Calculated properties

An In atom (bonded to 5 O; 2.72 Å from the defect) at interstitial H (charge -1; as H on metal; nearest metals Zn at 1.6 Å, Zn at 1.8 Å, In at 2.7 Å, In at 2.7 Å and Zn at 3.2 Å) in amorphous InGaZnO4 was studied in DFT (r2SCAN) (remark: not checked against measurements; a learned potential made the glass; usually not the lowest form at this charge; includes a lasting rearrangement of the glass; without the cell's charged background, about 0.2 eV higher per unit of positive charge; with the core hole its sign may differ), where its initial-state ΔBE(In 1s) vs. the In mean in the defect-free film equals 0.24 eV and its ΔEB(In 1s, initial state) with respect to the same site in the defect-free cell equals -0.09 eV.